{"formula": "Ga3Al2As4Sb", "sg": "Imm2", "xc": "DFT (PBEsol)", "lowest zone-center optical phonon frequency (negative if imaginary) [1/cm]": 51.24}
{"formula": "rhombohedral Sc-Mn-Ir compound Sc2Mn3Ir", "sg": "R-3m", "xc": "SevenNet-l3i5 (machine-learned potential)", "lowest zone-center optical phonon frequency (negative if imaginary) [1/cm]": -72.60}
{"formula": "tetragonal La-Pd-Au compound LaPd2Au4", "sg": "I4/mmm", "case": "same cell size and shape as SrPd2Au4", "xc": "r2SCAN meta-GGA", "mean nearest-neighbour distance [Å]": 2.790, "average nearest-neighbor distance at the 20-coordinate La site [Å]": 3.449}
{"formula": "tetragonal In (indium)", "sg": "I4/mmm", "xc": "CHGNet 0.3.0 (machine-learned potential)", "highest phonon frequency at q = 0 for the cell used in the calculation [1/cm]": 62.38}
{"formula": "IrNi2GaB", "sg": "P4/mmm", "xc": "HSEsol", "electronic DOS in a window of about ±0.2 eV centered on the Fermi energy [states/eV per atom]": 0.355}
{"formula": "tetragonal Be2AgGaSe4 (beryllium silver gallium selenide)", "sg": "I-42m", "xc": "DFT-LDA", "CBM effective mass [m_0]": 0.15}
{"formula": "orthorhombic Ir-Pd-Li compound Ir2PdLi3", "sg": "Cmmm", "xc": "HSE06 hybrid DFT", "remark": "without LO-TO splitting", "highest phonon wavenumber at q = 0 (without LO–TO splitting) [1/cm]": 515}
{"formula": "Ta2V2CN", "sg": "P3m1", "xc": "SOGGA", "calculated band gap E_g [eV]": 0.00}
{"formula": "NbAl2Mn3", "sg": "P4/mmm", "xc": "LDA (VWN)", "remark": "doubtful: the result may owe much to the strain of another method's geometry", "maximum site-projected spin moment [μB]": 2.649}
{"formula": "ScIr3Al2", "sg": "P4/mmm", "xc": "OFR2", "volume [Å3/atom]": 14.3}
{"formula": "rhombohedral Ba-Pd-Sn compound BaPdSn2", "sg": "R-3m", "xc": "HSE06 hybrid DFT", "lowest zone-center optical phonon frequency (negative if imaginary) [1/cm]": 75.73}
{"formula": "tetragonal Co-Cu-Ga compound CoCuGa2", "sg": "I-4m2", "xc": "SCAN+rVV10", "volume [Å3/atom]": 12.1}
{"formula": "orthorhombic BaS3 (barium trisulfide)", "sg": "Cmcm", "xc": "DFT (PBEsol)", "Debye temperature derived from elastic moduli [K]": 185.2}
{"formula": "tetragonal ScTaO4 (scandium tantalate)", "sg": "I-4m2", "case": "-2.25% [001] uniaxial strain, lateral dimensions fixed", "xc": "DFT (PBEsol)", "energy difference ΔE with respect to the unstrained lattice [meV per atom]": 4.414, "σ (uniaxial, tension positive) [GPa]": -4.370}
{"formula": "tetragonal Sr-Rh-Ga compound SrRhGa3", "sg": "I4mm", "xc": "DFT-LDA", "ΔE_f [eV/atom]": -0.57}
{"formula": "rhombohedral ordered In0.6Al0.4As", "sg": "R3m", "case": "+1.5% axial strain in the [0001] direction", "xc": "HSE06 hybrid DFT", "calculated direct gap E_g,dir [eV]": 0.888, "energy difference ΔE with respect to the unstrained lattice [meV per atom]": 2.050, "σ (uniaxial, tension positive) [GPa]": 1.672}
{"formula": "monoclinic Y2C3N6", "sg": "C2/m", "case": "-4.5% biaxial strain in (001), no Poisson relaxation", "xc": "PET-OMAD-S (machine-learned potential)", "energy difference ΔE with respect to the unstrained lattice [meV per atom]": 33.73, "mean in-plane stress σ_∥ (positive = tensile) [GPa]": -10.59}
{"formula": "trigonal In3Ga3As4P2", "sg": "P3m1", "xc": "TASK", "CBM effective mass [m_0]": 0.09}
{"formula": "Nb2Ta2CN3", "sg": "Pm", "xc": "HSE06 hybrid DFT", "electronic DOS in a window of about ±0.2 eV centered on the Fermi energy [states/eV per atom]": 0.374}
{"formula": "monoclinic KNa2N9 (potassium sodium nitride)", "sg": "C2/m", "xc": "r2SCAN meta-GGA", "CBM effective mass [m_0]": 1.14}
{"formula": "trigonal RbZnAlBr6 (rubidium zinc aluminum bromide)", "sg": "P312", "xc": "HSE06 hybrid DFT", "calculated band gap E_g [eV]": 4.65}
{"formula": "orthorhombic LaPd2SbAs", "sg": "Cmcm", "case": "same cell size and shape as LaMn2SbAs", "xc": "HSE06 hybrid DFT", "calculated band gap E_g [eV]": 0.00}
{"formula": "monoclinic Sc2Te2Se", "sg": "Cc", "case": "+3% [010]/[001] shear strain", "xc": "PET-OMat-S (machine-learned potential)", "energy difference ΔE with respect to the unstrained lattice [meV per atom]": 2.605, "shear stress [GPa]": 0.974}
{"formula": "tetragonal ZrNbSe4 (zirconium niobium selenide)", "sg": "I-4m2", "case": "-1% axial strain in the [001] direction", "xc": "DFT (PBEsol)", "electrical resistivity at 300 K [uOhm cm]": 135.0}